Calculated properties

We ran PBEsol on TaCoNiAl5 (Pmm2) (using the TaNbNiAl5 cell parameters) and found that its bulk modulus is 97 GPa. We ran r2SCAN on Ta2WGe2 (P4/mbm) and found that its bulk modulus is 217 GPa. When GaAlBSb3 (Cm) is calculated with r2SCAN, the bulk modulus is 65 GPa. We ran PBEsol on LaCe2SnO (P4/mmm) and found that its bulk modulus is 81 GPa. When Cu7Pb (Fm-3m) is calculated with vdW-DF2, the bulk modulus is 92 GPa. When UPO (P4/nmm) is calculated with PBEsol, the bulk modulus is 167 GPa. We ran rVV10 on SiF4 (silicon tetrafluoride) (I-43m) and found that its bulk modulus is 10 GPa. We ran HSE06 on Co2AlGa2 (P-3m1) (on the lattice of Co2AlSi2) and found that its bulk modulus is 248 GPa. When Sr2Mg2ZnAu3Al4 (Cm) is calculated with SevenNet-l3i5 (machine-learned potential), the bulk modulus is 54 GPa. When Mn2GeSe4 (I-42m) is calculated with MACE-MPA-0 (machine-learned potential), the bulk modulus is 22 GPa. We ran MACE-MPA-0 (machine-learned potential) on InGa4Al2N7 (R3m) and found that its bulk modulus is 161 GPa. We ran optPBE-vdW on HfPd7 (Fm-3m) (at 3 GPa) and found that its bulk modulus is 183 GPa.